Calculated properties

compound & space group & method & magnetic moment [μ_B/atom] \\
\hline
SrPtCd2 & Cmcm & r2SCAN & 0.0 \\
Cu3 I25 Y6 & Cm & r²SCAN+rVV10 & 0.0 \\